Computed values

Task: estimate the SevenNet-0 (machine-learned potential) result for D022 NbAl3 (I4/mmm) (+3.6% uniaxial strain along [001]).
Answer: ΔE vs. the undeformed cell 8.636 meV/atom and uniaxial stress (tension positive) 4.807 GPa

Task: estimate the SevenNet-0 (machine-learned potential) result for ZB InP (-3% isotropic strain within the (001) plane).
Answer: ΔE vs. the undeformed cell 14.97 meV/atom and average in-plane normal stress (+ tensile, − compressive) -3.022 GPa

Q: What does DFT-PBE give for Ga$_4$LaPt$_4$Y (P4mm) (-1% isotropic strain within the (001) plane) (remark: doubtful: it includes the strain energy of another functional's geometry)?
A: The ΔE vs. the undeformed cell is 7.010 meV/atom.

Task: estimate the DFT-r2SCAN result for ordered Sc$_{0.5}$In$_{0.25}$Ga$_{0.25}$N (P2$_1$/m) (-2.4% isotropic strain within the (001) plane).
Answer: ΔE vs. the undeformed cell 20.15 meV/atom and average in-plane normal stress (+ tensile, − compressive) -12.48 GPa

Task: estimate the MACE-MPA-0 (machine-learned potential) result for MoN$_4$Nb$_2$Zr (P2/m) (-0.8% strain applied along the [010] axis).
Answer: ΔE vs. the undeformed cell 0.869 meV/atom and uniaxial stress (tension positive) -3.138 GPa

Task: estimate the DFT-PBE result for ordered Hf$_{0.5}$Zr$_{0.5}$O$_2$ (P$\bar{4}$m2) (+3% strain applied along the [001] axis).
Answer: ΔE vs. the undeformed cell 6.766 meV/atom and uniaxial stress (tension positive) 6.386 GPa

Task: estimate the DFT-PBEsol result for ordered Sn$_{0.5}$Ge$_{0.5}$O$_2$ (P2$_1$/c) (-1.6% isotropic strain within the (001) plane).
Answer: ΔE vs. the undeformed cell 7.182 meV/atom and average in-plane normal stress (+ tensile, − compressive) -7.435 GPa

Task: estimate the HSE06+D3(BJ)-ATM result for ordered Hg$_{0.25}$Zn$_{0.75}$S$_{0.75}$Te$_{0.25}$ (Cm) (+1.5% strain applied along the [001] axis) (remark: doubtful: it includes the strain energy of another functional's geometry).
Answer: ΔE vs. the undeformed cell 1.694 meV/atom

Task: estimate the rev-vdW-DF2 result for a 2D sheet of S$_4$SnZr (uniaxial strain of +2.4% in the sheet plane, transverse to the shortest primitive vector, no Poisson relaxation).
Answer: ΔE vs. the undeformed cell 3.904 meV/atom and 2D uniaxial stress σ (positive in tension) 1.287 N/m

Q: What does DFT-PBE give for Cd$_6$S$_3$Se$_2$Te (P31m) (+3% [1$\bar{1}$00] uniaxial strain, lateral dimensions fixed)?
A: The ΔE vs. the undeformed cell is 4.586 meV/atom and the uniaxial stress (tension positive) is 1.924 GPa.

Task: estimate the DFT-PBEsol result for ordered In$_{0.875}$Ga$_{0.125}$As$_{0.75}$Sb$_{0.25}$ (Pm) (+0.8% isotropic strain within the (100) plane).
Answer: ΔE vs. the undeformed cell 1.097 meV/atom and average in-plane normal stress (+ tensile, − compressive) 0.771 GPa

Task: estimate the PBE+D3(BJ) result for BiTe (P$\bar{3}$m1) (+0.8% isotropic strain within the (0001) plane).
Answer: ΔE vs. the undeformed cell 0.930 meV/atom and average in-plane normal stress (+ tensile, − compressive) 0.522 GPa

Task: estimate the GFN1-xTB (tight binding) result for Al$_2$InP$_3$ (P3m1) (+2% [1$\bar{1}$00] uniaxial strain, lateral dimensions fixed).
Answer: ΔE vs. the undeformed cell 3.177 meV/atom and uniaxial stress (tension positive) 2.181 GPa

Task: estimate the DFT-PBE result for ordered Ga$_{0.5}$Al$_{0.5}$N (P3m1) (+4.5% shear, axes [0001] and [1$\bar{1}$00]).
Answer: ΔE vs. the undeformed cell 6.924 meV/atom and τ$_{shear}$ 4.387 GPa

Q: What does MACE-MPA-0 (machine-learned potential) give for C$_6$Mo$_3$NbW$_2$ (P3m1) (+1.5% strain applied along the [11$\bar{2}$0] axis)?
A: The ΔE vs. the undeformed cell is 3.337 meV/atom and the uniaxial stress (tension positive) is 6.756 GPa.

Task: estimate the PET-OMAD-S (machine-learned potential) result for BaSrZr2O6 (P4/mmm) (+4.5% shear strain between [100] and [001]).
Answer: ΔE vs. the undeformed cell 6.588 meV/atom and τ$_{shear}$ 3.277 GPa

Task: estimate the PET-OMat-S (machine-learned potential) result for PtSiV$_6$ (Pm$\bar{3}$) (-0.75% isotropic strain within the (001) plane).
Answer: ΔE vs. the undeformed cell 1.904 meV/atom and average in-plane normal stress (+ tensile, − compressive) -3.134 GPa

Q: What does DFT-PBE give for ordered Hf$_{0.5}$Ti$_{0.5}$O$_2$ (Pc) (-1% isotropic strain within the (001) plane)?
A: The ΔE vs. the undeformed cell is 2.440 meV/atom and the average in-plane normal stress (+ tensile, − compressive) is -3.369 GPa.

Q: What does EAM (force field) give for CoCuNi (C2) (-1.5% isotropic strain within the (010) plane)?
A: The ΔE vs. the undeformed cell is 5.084 meV/atom and the average in-plane normal stress (+ tensile, − compressive) is -4.910 GPa.

Task: estimate the PET-OMAD-S (machine-learned potential) result for ordered CdSe$_{0.75}$Te$_{0.25}$ (Cm) (+1.12% shear, axes [010] and [100]).
Answer: ΔE vs. the undeformed cell 0.122 meV/atom and τ$_{shear}$ 0.114 GPa

Q: What does PET-OMAD-S+D3(BJ) (machine-learned potential) give for soda niter (NNaO$_3$) (+0.75% shear, axes [0001] and [11$\bar{2}$0])?
A: The ΔE vs. the undeformed cell is 0.033 meV/atom and the τ$_{shear}$ is 0.129 GPa.

Q: What does PBE+D3(BJ) give for MoNbS$_8$W$_2$ (Pmm2) (-2% isotropic strain within the (010) plane)?
A: The ΔE vs. the undeformed cell is 12.71 meV/atom and the average in-plane normal stress (+ tensile, − compressive) is -5.937 GPa.

Task: estimate the rev-vdW-DF2 result for rock-salt PbSe (Fm$\bar{3}$m) (+2% strain applied along the [110] axis).
Answer: ΔE vs. the undeformed cell 1.909 meV/atom and uniaxial stress (tension positive) 1.064 GPa

Q: What does MACE-MPA-0 (machine-learned potential) give for In2Al3NP4 (Cm) (-1% biaxial strain in the (010) plane)?
A: The ΔE vs. the undeformed cell is 2.259 meV/atom and the average in-plane normal stress (+ tensile, − compressive) is -1.813 GPa.

Task: estimate the PBEsol+D3(BJ) result for ISbSe (Pnma) (+0.5% strain applied along the [100] axis) (remark: doubtful: it includes the strain energy of another functional's geometry).
Answer: ΔE vs. the undeformed cell 1.028 meV/atom

Task: estimate the DFT-r2SCAN result for N$_3$Sc$_2$Y (P$\bar{3}$m1) (+2% [0001] uniaxial strain, lateral dimensions fixed).
Answer: ΔE vs. the undeformed cell 6.311 meV/atom and uniaxial stress (tension positive) 8.058 GPa

Q: What does MACE-MPA-0 (machine-learned potential) give for NbO$_6$RuSr$_2$ (P4/mmm) (under biaxial strain of -4.5% in the (001) plane, other dimensions fixed)?
A: The ΔE vs. the undeformed cell is 72.68 meV/atom and the average in-plane normal stress (+ tensile, − compressive) is -22.12 GPa.

Task: estimate the GFN1-xTB (tight binding) result for ordered Ge$_{0.125}$Si$_{0.875}$ (Pmm2) (+3% shear, axes [100] and [010]).
Answer: ΔE vs. the undeformed cell 2.063 meV/atom and τ$_{shear}$ 0.989 GPa

Task: estimate the SevenNet-l3i5 (machine-learned potential) result for CoF$_2$ (P4$_2$/mnm) (+1.6% isotropic strain within the (001) plane).
Answer: ΔE vs. the undeformed cell 2.220 meV/atom and average in-plane normal stress (+ tensile, − compressive) 1.780 GPa

Q: What does DFT-PBE give for a sheet of AgBiCl4 (+4% uniaxial strain along a shortest lattice vector)?
A: The ΔE vs. the undeformed cell is 5.818 meV/atom and the 2D uniaxial stress σ (positive in tension) is 0.862 N/m.

Q: What does BLYP give for ordered AlP$_{0.5}$As$_{0.5}$ (R3m) (+2.4% shear, axes [0001] and [1$\bar{1}$00])?
A: The ΔE vs. the undeformed cell is 1.636 meV/atom and the τ$_{shear}$ is 0.946 GPa.

Q: What does DFT-PBEsol give for ordered Cd$_{0.5}$Hg$_{0.5}$S (P3m1) (-2% strain applied along the [0001] axis)?
A: The ΔE vs. the undeformed cell is 2.121 meV/atom and the uniaxial stress (tension positive) is -1.275 GPa.